Computed values

## LaAgO$_{2}$ (R$\bar{3}$m)
HSE results
stiffness matrix element C44: 10.16 GPa
Poisson's ratio from the Hill-averaged bulk and shear moduli: 0.376